crystal	symmetry	functional	formation energy from the elements [eV per atom]
MgSrGe2O6	C2/m	HSE06	-2.25
RaLiCl3	P4/mbm	r²SCAN+rVV10	-2.63